Calculated properties

[EAM (force field)] PdCo4 (space group C2/m, no. 12): lowest Γ-point phonon frequency excluding acoustic modes (imaginary reported as negative) = 121.2 1/cm
[HSE06] Ga5NPAs3 (space group Cm), at 6 GPa: calculated band gap = 0.9 eV